| formula | space group | case | functional | remark | result |
|---|---|---|---|---|---|
| Mo9Pt2Ag | P2/m | - | DFT-HSE06 | - | density of states N(E) averaged over approximately EF ± 0.4 eV 0.608 states/eV per atom |
| Sr-Ca-Ir compound SrCa2Ir | Cmcm | neutral calcium on the strontium site, 24-atom host supercell | DFT-HSE06 | - | density of states N(E) averaged over approximately EF ± 0.4 eV 0.439 states/eV per atom |
| Co2FeCr3Y2C2 | Fmmm | - | DFT-r2SCAN | not the ground state | density of states N(E) averaged over approximately EF ± 0.4 eV 0.595 states/eV per atom; spin polarization P close to the Fermi level -35.72 %; largest local spin magnetic moment μ_spin 2.697 μ_B |
| Rh-In compound Rh3In4 | R-3m | neutral rhodium vacancy (14-fold site), 28-atom host supercell | DFT-HSE06 | - | density of states N(E) averaged over approximately EF ± 0.4 eV 0.391 states/eV per atom |
| Ge3Si8C | Cm | - | r2SCAN+SOC | - | density of states N(E) averaged over approximately EF ± 0.4 eV 0.056 states/eV per atom |
| Hf-Zr-W compound HfZrW4 | F-43m | - | DFT-r2SCAN | - | density of states N(E) averaged over approximately EF ± 0.4 eV 0.423 states/eV per atom; G_Hill 97.50 GPa; isotropic Young's modulus in the Voigt–Reuss–Hill (VRH) scheme 255.9 GPa; elastic constant C11 340.1 GPa; elastic constant C12 171.3 GPa; elastic constant C44 107.4 GPa |
| Ba-Zn-Al compound BaZnAl3 | I4mm | - | HSE03 | - | density of states N(E) averaged over approximately EF ± 0.4 eV 0.298 states/eV per atom |
| Ir-Al compound IrAl3 | P6_3/mmc | - | optB88-vdW | - | density of states N(E) averaged over approximately EF ± 0.4 eV 0.219 states/eV per atom |
| Ru4YAs2P10 | P1 | - | DFT-PBEsol | - | density of states N(E) averaged over approximately EF ± 0.4 eV 0.206 states/eV per atom; YRu4P12–YRu4As12 mixing energy (Im-3 endmembers as reference) 14.22 meV atom⁻¹ |
| 1T-TaS2 | P-3m1 | Ni substituting for Ta, 1 in 9 | rVV10 | - | density of states N(E) averaged over approximately EF ± 0.4 eV 0.465 states/eV per atom; spin polarization P close to the Fermi level -10.54 %; net spin magnetisation per cell 1.968 μ_B; largest local spin magnetic moment μ_spin 1.126 μ_B |
| A15 IrV3 | - | arsenic-on-iridium substitution, site fraction 1/8 | HISS | - | density of states N(E) averaged over approximately EF ± 0.4 eV 0.475 states/eV per atom |
| L12 Ni3Ge | Pm-3m | Pb substituting for Ge, 1 in 8 | LAK | - | density of states N(E) averaged over approximately EF ± 0.4 eV 0.677 states/eV per atom |
| Co-Au-Cu-Sn compound CoAuCu4Sn6 | P-3m1 | - | HISS | - | density of states N(E) averaged over approximately EF ± 0.4 eV 0.291 states/eV per atom |
| HfZr3S6 | C2/m | C substituting for S (site 2 of 2), 1 in 18 | DFT-r2SCAN | doubtful: the cells may differ in a second way, such as a distortion that only some of them made, so their differences needn't come from the stated change | density of states N(E) averaged over approximately EF ± 0.4 eV 0.354 states/eV per atom |
| ζ′-SnAu5 | - | copper-on-gold substitution (next to 10 Au and 2 Sn), site fraction 1/20 | DFT-r2SCAN | - | density of states N(E) averaged over approximately EF ± 0.4 eV 0.279 states/eV per atom |
| TiVMoCo | F-43m | neutral Ti vacancy, 32-atom cell | TM | - | density of states N(E) averaged over approximately EF ± 0.4 eV 0.789 states/eV per atom |
| La-Al compound LaAl4 | I4/mmm | neutral aluminum vacancy (4-fold site), 25-atom host supercell | BEEF-vdW | - | density of states N(E) averaged over approximately EF ± 0.4 eV 0.487 states/eV per atom |
| terbium nickel silicide TbNi2Si2 | I4/mmm | - | DFT-r2SCAN | - | density of states N(E) averaged over approximately EF ± 0.4 eV 0.733 states/eV per atom; spin polarization P close to the Fermi level -27.30 %; largest local spin magnetic moment μ_spin 6.084 μ_B |
| B2 GaCo | - | sodium-on-gallium substitution, site fraction 1/16 | DFT-PBEsol | - | density of states N(E) averaged over approximately EF ± 0.4 eV 0.530 states/eV per atom |
| Zr-V-Fe compound Zr2VFe3 | R-3m | scandium-on-zirconium substitution, site fraction 1/8 | DFT-r2SCAN | doubtful | density of states N(E) averaged over approximately EF ± 0.4 eV 0.753 states/eV per atom; spin polarization P close to the Fermi level 19.90 %; net spin magnetisation per cell 15.11 μ_B; largest local spin magnetic moment μ_spin 2.454 μ_B |
| Ba-Ag-Ga compound Ba6Ag5Ga | C2/m | zinc-on-silver substitution (site 3 of 3), site fraction 1/10 | BEEF-vdW | - | density of states N(E) averaged over approximately EF ± 0.4 eV 0.810 states/eV per atom |
| Ir-Pt compound IrPt2 | P-3m1 | - | DFT-PBEsol | - | density of states N(E) averaged over approximately EF ± 0.4 eV 1.373 states/eV per atom |
| Ca-Mg-Ag compound Ca3Mg2Ag | P4/mmm | neutral magnesium on the silver site, 24-atom host supercell | OFR2 | - | density of states N(E) averaged over approximately EF ± 0.4 eV 0.785 states/eV per atom |
| Mo6CoPt | P4/mmm | neutral Mo-on-Co antisite, 32-atom cell | HISS | - | density of states N(E) averaged over approximately EF ± 0.4 eV 0.579 states/eV per atom; spin polarization P close to the Fermi level -3.34 %; net spin magnetisation per cell 6.191 μ_B; largest local spin magnetic moment μ_spin 1.964 μ_B |